Computed values

monoclinic ZrO₂ (P2₁/c, No. 14), F interstitial paired with a substitutional Ge impurity at the Zr site, charge 0, spin 1/2, about C1 symmetry, nucleus: Ge with 4 O at 1.80 to 1.83 Å, part of the defect, 3.57 Å from the atom with the most spin by PBEsol on HSE06 geometries (remark: a lower, rearranged state exists) -> ⁷³Ge NQCC (eQV_zz/h) -30.8 MHz, site spin magnetisation (Voronoi-cell integration) 0.000 electrons
reaction Rh(EtCp)(chd)* → Rh(cyclo[CH2CHCHCHCHCH])(EtCp)* + H* on Rh(111) precovered with 7.6 O per nm², 1.57 nm² cell, chd: 1,3-cyclohexadiene by harmonic transition-state theory on r2SCAN+rVV10//rev-vdW-DF2 (remark: the same calculation in rev-vdW-DF2 missed its lab check on clean surfaces' barriers; the layer has a lower arrangement that the search missed; counts from the reactant's rearranged layer; the top may be too high, as its layer is in a higher form than the reactant's; the search may have missed a lower arrangement of the layer; any barrier to entering the layer is left out; the slab's lower magnetic state isn't used; may be too fast, as any rise to the separated fragments isn't counted) -> log10(s_r) at 300 °C, with s_r the reactive sticking coefficient without blocking by the layer 0.0
aqueous cleavage of the Si-Si bond of SiH(OH)-SiH2 in the ring SiH(OH)(SiH2)5 (a cluster model of amorphous silicon) by water, 3 further explicit waters, in pure water, direct path with no adduct by LC-ωPBE-D3(BJ)/SMD//B3LYP-D4 (remark: this method missed its lab check) -> Gibbs energy of activation at 25 °C taken as the largest increase from the reactants or any preceding minimum 106.7 kJ/mol, log10 of the reaction rate per bond in 1/s from the Eyring equation for pure water at 25 °C -5.9
monoclinic HfO₂ (P2₁/c, No. 14), O vacancy paired with a substitutional C impurity at the O site, on the O site with 4 Hf neighbours at a mean 2.20 Å and the O site with 3 Hf neighbours at a mean 2.08 Å, net spin 1 μB at charge -1 and 0 μB at charge -2, in a metastable form at charge -2 by hybrid DFT (HSE06) (remark: the host also self-traps holes; such values missed their lab check) -> emission FWHM at 0 K for hole capture in charge state -2 0.47 eV
an O vacancy near the interface of HfO2/SiO2 on Si0.5Ge0.5(001) strained to Si, 0.7 Å into the amorphous SiO2 from interface 1, the upper (001) face of Si0.5Ge0.5 against SiO2, total charge 0, reaction: Si-Si + H2O → Si-OH + H-Si by r2SCAN + harmonic transition-state theory (remark: one path at one site in one model; only H's modes are counted; no tunnelling; not checked against measurements) -> forward kinetic isotope effect, k_H/k_D, at 125 °C 3.7, forward kinetic isotope effect, k_H/k_D, at 400 °C 2.4, factor by which the reverse reaction is faster with hydrogen than with deuterium at 125 °C 2.0, factor by which the reverse reaction is faster with hydrogen than with deuterium at 400 °C 1.6
amorphous multicomponent oxide with In, Ga and Zn cations in a mole ratio of 2:3:1, O atom (of a hydroxyl; neighbours In at 2.20 Å (which has 6 O), In at 2.22 Å (6 O); H at 0.974 Å; 0.97 Å from the defect) at interstitial H (charge +1; as a hydroxyl; nearest metals Ga at 2.6 Å, In at 2.7 Å, In at 2.7 Å, Zn at 3.2 Å and Ga at 3.2 Å), 1 eV broadening, energy scale calibrated to ZnO's measured peak by LAK with a full core hole on r2SCAN geometries (remark: such values missed their lab check; a learned potential made the glass; includes a lasting rearrangement of the glass) -> rising-edge energy at 0.25 Mb in the O K-edge absorption spectrum 533.31 eV, E_centroid (O K-edge XAS, 528–548 eV) 538.85 eV, X-ray absorption peak energy E_p (O K edge, 1st of 2 peaks) 535.2 eV, absorption peak position E_peak at the O K edge (peak 2 of 2) 538.1 eV
CH₃OH(ad) → CH₂OH(ad) + H(ad) on EtCp/Ru(101̄5) (EtCp precoverage 1.8 × 10¹⁴ cm⁻²), 1.69 nm² cell by RPBE//rev-vdW-DF2 (remark: the clean surface's cell may differ in width) -> change in transition-state energy from the clean surface, with both energies relative to the gas 0.52 eV
wurtzite AlN with Ga on 8.33% of the cation sites and Gd on 8.33% of the cation sites, stress-free, one quasi-random Al40Ga4Gd4N48 cell, uniform polarization reversal through the layered hexagonal structure by r2SCAN+rVV10 -> ½ΔP on switching, c-axis component 128.4 μC cm⁻², average relative displacement of anions and cations on polarization reversal 1.191 Å, average effective charge carried by an anion during switching -2.97 e
adsorbed SiH₃CH₃ splitting into adsorbed CH₃ and adsorbed SiH₃ on the Si-terminated (101̄2) facet of NbSi₂, precovered with 3.9 N(CH₃)₂ nm⁻², 1.53 nm² cell by r2SCAN+rVV10//rev-vdW-DF2 (remark: the same calculation in rev-vdW-DF2 missed its lab check on clean surfaces' barriers; the surface itself rearranges; the layer rearranges into a higher form than its reference, and a lower one may exist) -> reverse barrier referenced to the products adsorbed separately 2.20 eV, TS energy vs. gas-phase reactant 1.64 eV
diffusion of the pair of substitutional Al and a vacancy on Ta sites along the (0001) twin boundary in WC-type TaN by DFT (PBEsol) (remark: not checked against measurements) -> migration barrier E_m, [112̄0] direction 3.52 eV, migration barrier E_m, [1̄100] direction 3.52 eV
Si dangling bond backed by two Si and one O, with the dangling-bond Si swapped for B, near the SiO₂ interface on Si(001), 1.3 Å into the Si from interface 1 by hybrid DFT (HSE06) (remark: one site in one model; not checked against measurements) -> passivation reaction energy (negative if exothermic) exchanging atoms with α-rhombohedral B and Si (Fermi level at mid-gap of Si) -0.38 eV
Co(CH₂CHCH₂)(CO)₃* dissociation to Co(CH₂CHCH₂)(CO)₂* and CO* on Co–Si-terminated CoSi(100) with an adlayer of 20.5 Co atoms nm⁻², 1.56 nm² cell by RPBE//rev-vdW-DF2 (remark: may include the slab's own magnetism; an adsorbed state may be short-lived; it may split as it lands; the barrier may be far too high, as the top wasn't joined to the reactant; no saddle, as the path falls straight to the products) -> E_a along the proposed path (from the adsorbed reactant) 0.23 eV
bare anatase TiO₂(101), reaction SiCl4 → SiCl3* + Cl* (dissociative adsorption), 1.16 nm² cell by transition-state theory on r2SCAN+rVV10 (remark: this method missed its lab check on barriers; a barrierless path may exist) -> log10 of the reaction rate per free site (s⁻¹) from the gas phase at 1 Torr and 200 °C 4.4, log10 of the reaction rate per free site (s⁻¹) from the gas phase at 1 Torr and 300 °C 3.9, log10 of the reaction rate per free site (s⁻¹) from the gas phase at 1 Torr and 400 °C 3.5, log10(k_f/s⁻¹) at 100 °C starting from the adsorbed pre-reaction complex 8.3, log10(k_f/s⁻¹) at 200 °C starting from the adsorbed pre-reaction complex 9.1, log10(k_f/s⁻¹) at 300 °C starting from the adsorbed pre-reaction complex 9.6
dimerized Si(100) (2×1) with a monolayer of Cl, one on each dimer atom, reacted AlMeCl2 (split into AlCl3 (with Cl from the slab, with no bond to the surface) and CH3 (on Si)), coverage 0.85 per nm² by r2SCAN on r2SCAN+rVV10 geometries (remark: other products may be lower) -> vacuum-level shift upon adsorption (vs. the adsorbate-free surface) 0.22 eV
Mn_6 on clean C54 TiSi₂(001), lowest heaped or upright form by r2SCAN+rVV10 (remark: the program warned about an electronic state; the thin slab distorts; the surface is metastable, as it has a lower form) -> shortest intracluster Mn–Mn distance 2.58 Å, closest contact with a surface Si atom 2.42 Å, net atomic charge summed over the cluster, Bader method 0.63 e, cluster-projected net spin moment, Hirshfeld scheme 7.1 μB, energy to detach the cluster from the support with its shape held frozen (positive if bound) 11.26 eV
Mo(110)(2×1)-O at half-monolayer coverage, threefold-hollow sites, one impact of a neutral 25 eV Ar atom, incident along the normal, aimed at a point 0.1 Å from the highest atom, which is O, on a line that passes 0.10 Å from O 1.1 Å above the top and 1.65 Å from Mo at the top, slab at 0 K by PBEsol on r2SCAN geometries (remark: not checked against measurements; one trajectory, not a mean) -> net energy change of the relaxed slab plus any departed species at rest, relative to the pristine slab and the free projectile 0.39 eV